Simulation summary

Formula & Symmetry & Theory & Formation energy [eV/atom] \\
\hline
Sn4SSe2Te & P4mm & PET-MAD-S 1.6 (machine-learned potential) & -0.4 \\